Computed values

compound  case  theory  remark  result
free-standing HfO₂ slab (parent phase: polar orthorhombic Pca21, orientation: (001), cation layers: 6)  polar axis c, with 2 H2O taken up on each face and 1 × (H⁺ taken off on the positive face and H⁺ added on the negative face) per 26 Å² cell  r²SCAN+rVV10  not checked against measurements; sensitive to the arrangement of H; the k-mesh can miss a band edge  electron affinity from the bulk CBM at the positive polar surface 1.09 eV; bulk-referenced electron affinity (negative polarization face) 0.32 eV
isolated slab with 8 metal-atom layers built from bulk P42/nmc ZrO₂ in the (101) orientation  indexed on a 3.6 × 3.6 × 5.2 Å cell, with 4 × (O replaced by 2 F) on each face per 45 Å² cell  r²SCAN+rVV10  not checked against measurements; it may have no barrier to the lower form; only metastable; the k-mesh can miss a band edge  EEA from the bulk CB edge on the high-vacuum-level side of the film 4.67 eV; electron affinity measured from the bulk EC to the lower of the two surface vacuum levels 4.64 eV
isolated slab with 10 metal-atom layers built from bulk P21/c Hf₀.₅Zr₀.₅O₂ in the (111) orientation  Hf and Zr in alternate planes, bare  one-shot HSE06 on r²SCAN+rVV10 orbitals and geometries  not checked against measurements; the k-mesh can miss a band edge  EEA from the bulk CB edge on the high-vacuum-level side of the film 2.62 eV; electron affinity measured from the bulk EC to the lower of the two surface vacuum levels 2.57 eV